Computed values

## BiBrO₂Sr (010) surface (P2₁/m), d_slab = 10.6 Å
HSEsol results
valence band maximum below the vacuum level: 5.96 eV

## Ag₂Cr₂MnS₆ (010) surface (C2/m), d_slab = 10.2 Å
WC results
valence band maximum below the vacuum level: 4.89 eV

## S₄SnTe (Pmn2₁), ultrathin sheet, 1 layer thick
HSE06+D3(BJ) results
valence band maximum below the vacuum level: 6.32 eV

## nickel tungsten oxide (001) surface (P2₁/c), d_slab = 10.0 Å
HSEsol results
valence band maximum below the vacuum level: 8.07 eV

## chalcopyrite copper gallium ditelluride (110) surface (I4̄2d), d_slab = 4.2 Å
hybrid DFT (HSE06) results
valence band maximum below the vacuum level: 5.53 eV

## HNSr (100) surface (I4mm), d_slab = 9.4 Å
HSE12 results
valence band maximum below the vacuum level: 2.58 eV

## BCNa (112̄0) surface (P6₃/mmc), d_slab = 8.4 Å
r2SCAN+D3(BJ)-ATM results
valence band maximum below the vacuum level: 3.20 eV

## Br₄I₂K₂Ti (001) surface (C2/m), d_slab = 18.7 Å
TPSS results
valence band maximum below the vacuum level: 6.06 eV